DFT results

According to MS2, cubic RbBH4 in F-43m has a cell volume per atom of 14 Å3/atom.